At the PBEsol level, cubic Ga₄AsBi₃ (No. 215) shows an average volume per atom of 29.3 Å3/atom.